## HF pathway for Si–N cleavage of the SiO_xN_y model cluster Si(OSiH3)(NH2)2-NHSiH3 in water, explicit solvation by 3 further H2O, 1 mol dm⁻³ etchant, by an associative mechanism
B3LYP-D4/C-PCM results
remark: this method missed its lab check; probably overstates the barrier, as another protonated group would leave first; ωB97M-V's Si-N barriers are far below those from measured etch rates
Gibbs energy change at 25 °C on going from the structure at the foot of the ωB97M-V barrier to the one at its top: 56.0 kJ mol⁻¹